First-principles data

Within r2SCAN meta-GGA, monoclinic La$_4$AgAu$_3$ in #6 is found to have a mean bond length at the Au site for 9-fold coordination of 3.177 Å and a mean bond length at the Ag site for 9-fold coordination of 3.191 Å.
Within DFT (PBEsol), monoclinic Ca$_4$Cd$_3$AuZn$_8$ in #8 is found to have a mean bond length at the Au site for 9-fold coordination of 2.847 Å and a mean bond length at the Cd site for 9-fold coordination of 2.909 Å.
monoclinic La$_4$PtAu$_2$Pb in #8 was studied in r2SCAN meta-GGA, where its mean bond length at the Au site for 9-fold coordination equals 3.204 Å and its mean bond length at the Pt site for 9-fold coordination equals 3.205 Å.
monoclinic Lu$_4$PdAuCu$_2$ in #6 was studied in r2SCAN meta-GGA, where its mean bond length at the Au site for 9-fold coordination equals 2.894 Å and its mean bond length at the Pd site for 9-fold coordination equals 2.868 Å.